DFT (PBEsol) predicts that cubic ordered LiCu3Zr0.5Ti0.5Te4 (F-43m) has a conduction-band effective mass of 1.34 m_0.

r2SCAN meta-GGA predicts that the (110) face of cubic Zn2ZrSc (Fm-3m) (d_slab = 7.0 Å) has a nearest-neighbor distance averaged over all atoms of 2.838 Å, a film thickness (nucleus to nucleus) of 4.942 Å and a shortest nearest-neighbor distance of 2.817 Å.

DFT (PBEsol) predicts that the (101) surface of ThCr2Si2-type LaCo2P2 (I4/mmm) (10.6 Å film) has a surface energy γ of 1.52 J/m2.

r2SCAN meta-GGA gives the (0001) surface of MgAg3 (P63/mmc) (9.5 Å film) a nearest-neighbor distance averaged over all atoms of 2.891 Å, a film thickness (nucleus to nucleus) of 7.185 Å and a shortest nearest-neighbor distance of 2.880 Å.

HSE06 hybrid DFT gives Se at the Br position in monoclinic CaRbBrI2 (P21/m) (substitution level 1/6) a calculated width of the largest electronic gap close to E_F of 2.525 eV, a calculated electronic gap between occupied and empty levels of 1.618 eV and a net spin magnetic moment per cell of 1 μ_B.

rev-vdW-DF2 predicts that a neutral Ag vacancy (site 1 of 3) in monoclinic Ag5Pd6Mg (C2/m) (36-atom host supercell) has a DOS near E_F (about ±0.4 eV) of 0.549 states/eV per atom.

SevenNet-l3i5 (machine-learned potential) gives orthorhombic PtLaMg2 (Cmcm) a Voigt–Reuss–Hill shear modulus of 14.61 GPa, a Hill-averaged Young's modulus of 40.48 GPa, a maximum zone-centre phonon frequency ω_max of the modelled cell of 219.2 cm-1, an isotropic Poisson ratio (VRH) of 0.385, a speed of sound (longitudinal, polycrystalline) of 3.413 km s⁻¹ and a transverse wave speed c_T in a polycrystalline solid of 1.476 km s⁻¹.

BEEF-vdW predicts that monoclinic SnY4PTe2 (P2/m) has a DOS near E_F (about ±0.4 eV) of 0.322 states/eV per atom.